Computed values

With r2SCAN, we obtain for defect chalcopyrite CdIn₂Te₄ a net moment of 0.00 μB/atom.
With r²SCAN+rVV10, we obtain for Hg₆GeSe (P3m1) a net moment of 0.00 μB/atom.
Calculations on Na2CeSe3 (Cmmm) with r²SCAN+rVV10 yield a net moment of 0.00 μB/atom.
Calculations on K₈Li₆Be₆GeF₃₀ (P3) with r²SCAN+rVV10 yield a net moment of 0.00 μB/atom.
With rev-vdW-DF2, we obtain for PtGa₂Cl₆ (Fm-3m) a net moment of 0.00 μB/atom.
With r2SCAN, we obtain for HfZrC₂ (P4/mmm) a net moment of 0.00 μB/atom.
With r²SCAN+rVV10, we obtain for RbBaInI₄ (Cc) a net moment of 0.00 μB/atom.
With BEEF-vdW, we obtain for TiRe2Al (Fm-3m) a net moment of 0.00 μB/atom.
With r²SCAN+rVV10, we obtain for RbFeS₂ (Immm) a net moment of 0.00 μB/atom.
Calculations on Li2NiAl (F-43m) with PBEsol yield a net moment of 0.00 μB/atom.
With r²SCAN+rVV10, we obtain for LiAcSb₂Se (I4/mmm) a net moment of 0.00 μB/atom.
Calculations on Zr₃IrPt₂Ga₃ (P-62m) with r2SCAN yield a net moment of 0.00 μB/atom.
With r²SCAN+rVV10, we obtain for Ba₃PbCl₈ (I4/mmm) a net moment of 0.00 μB/atom.
With r2SCAN, we obtain for YAgBi₂ (P4/nmm) a net moment of 0.00 μB/atom.
With r2SCAN, we obtain for RbMg₂As₂H (I4mm) a net moment of 0.00 μB/atom.
With HSE06+D3, we obtain for LuTeCl (Cmcm) a net moment of 0.00 μB/atom.